DFT results

Nb2Mo [P-3m1] was studied in GGA-PBEsol, where its C13 equals 191.1 GPa, its C33 equals 232.7 GPa, its C44 equals 78.69 GPa, its unscreened plasma energy averaged over polarisation directions equals 8.185 eV, its in-plane Drude plasma frequency equals 8.217 eV and its c-axis Drude plasma frequency equals 8.120 eV. Within GGA-PBEsol, rock-salt CaSe [Fm-3m] is found to have a directionally averaged hole effective mass (harmonic mean) of 0.377 m_0, a VRH shear modulus G of 34.87 GPa, a Young's modulus E in the Hill approximation of 85.58 GPa, a C11 of 118.9 GPa and a C12 of 18.98 GPa. B1 LaS (-2.4% biaxial strain parallel to (001), zero out-of-plane strain) was studied in GGA-PBE, where its mean density of states in a window of roughly ±0.2 eV centred on EF equals 0.550 states/eV per atom, its average electron speed at the Fermi level equals 7.089 10⁵ m/s, its unscreened plasma energy averaged over polarisation directions equals 5.896 eV, its in-plane Drude plasma frequency equals 5.973 eV, its c-axis Drude plasma frequency equals 5.739 eV and its product of resistivity and electron mean free path, averaged over directions equals 11.02 10⁻¹⁶ Ω m². Ga2InP3 [P3m1] was studied in PET-OMAD-S (machine-learned potential) (remark: without LO-TO splitting), where its highest phonon wavenumber at q = 0 (without LO–TO splitting) equals 361 cm^-1. Within BLYP, Pd2AuSbSn [P3m1] is found to have a mean density of states in a window of roughly ±0.2 eV centred on EF of 0.451 states/eV per atom. Within PET-OMat-S (machine-learned potential), rock-salt LuS (ε_biax = -0.75% in the (001) plane) is found to have a strain energy Es of 1.791 meV atom⁻¹ and a mean in-plane normal stress in the tension-positive convention of -2.025 GPa. Within revPBE, ScC2 [P6/mmm] is found to have a V/N of 8.5 Å³/atom. Within HSE, LiScS2 [R-3m] (P = 2 GPa) is found to have a calculated electronic band gap of 2.35 eV.